unsupported 4-cation-layer (101) slab cleaved from ferroelectric o-HfO2 (Pca21), polarization along c, 1 OH⁻ adsorbed on the positive surface and 1 H⁺ on the negative surface per 36 Å² cell by r2SCAN+rVV10 (remark: the same calculation in HSE06 missed its lab check; sensitive to the arrangement of H; the k-mesh can miss a band edge) => ionization energy from the bulk VBM at the positive polar surface 6.45 eV, bulk-referenced ionization potential of the negatively polarized surface 6.58 eV
NF3 adsorbed on 4H-SiC(0001), with one OH on each top Si atom, coverage 1.02 per nm², intact by r2SCAN+rVV10 (remark: an idealized termination) => Q_Bader(adsorbate), net 0.00 e, adsorption-induced change in vacuum level, ΔE_vac 0.04 eV